Calculated properties

wurtzite GaN (space group P63mc), interstitial Rh, charge +1, spin 1, about C3v symmetry, nucleus: Ga with 4 N at 1.94 to 1.96 Å, 3.95 Å from the atom with the most spin, mean of 3 alike by HSE06 hybrid DFT (remark: the isotropic part lacks core polarization) → principal value of A(⁶⁹Ga) closest to zero 19.2 MHz, intermediate-magnitude principal value of the ⁶⁹Ga hyperfine tensor 19.6 MHz, gallium-69 hyperfine parameter along the principal axis of strongest coupling 26.2 MHz
beta-gallia, substitutional Al on the Ga site neighboring substitutional Ca on the Ga site, charge +1, spin 1, on the Ga site with 6 O at a mean 2.00 Å and the Ga site with 6 O at a mean 2.00 Å, about C1 symmetry, nucleus: Ga with 4 O at 1.80 to 1.92 Å, 3.86 Å from the atom with the most spin by HSE06 hybrid DFT (remark: the isotropic part lacks core polarization) → principal value of A(⁶⁹Ga) closest to zero -34.7 MHz, intermediate-magnitude principal value of the ⁶⁹Ga hyperfine tensor -36.7 MHz, gallium-69 hyperfine parameter along the principal axis of strongest coupling -38.4 MHz